First-principles data

| Crystal | Space group | System | Theory | Volume per atom [Å³ per atom] |
|---|---|---|---|---|
| Sn7C | Pm | - | HSE06 | 29.4 |
| Mg3ZnO4 | R-3m, #166 | -1% axial strain in the [0001] direction | PET-OMat-S (machine-learned potential) | 9.7 |
| Hg2SiS4 | I-4 | - | MACE-MPA-0 (machine-learned potential) | 24.2 |
| TiMoRu | P4/nmm, #129 | - | HSE06 | 14.8 |